When GaAl2Sb3 (space group I-4m2) (at 1 GPa) is calculated with HSE06 hybrid DFT, the V/N is 28.7 Å3/atom.